Task: estimate the DFT (r2SCAN) result for the V atom at the Mo/Ta coincidence interface with Mo(110) ∥ bcc Ta(110) (Γ = 1/0.63 atoms/nm², 9:8 interface supercell, twisted by 19.5°, Ta lattice strained 1.1% and 1.1%) (remark: not checked against measurements; an idealized interface, with no sites tried inside the Ta; an atom of the conductor has entered the other material).
Answer: min E_seg vs. substitutional solute in bulk Mo (E_seg < 0: segregation favored) 0.06 eV

Task: estimate the DFT-PBEsol result for Li solute at the Σ5(310)[001] STGB in bcc Mo (A = 0.78 nm² per solute) (remark: the same calculation in r2SCAN missed its lab check).
Answer: min E_seg vs. substitutional solute in bulk Mo (E_seg < 0: segregation favored) -0.26 eV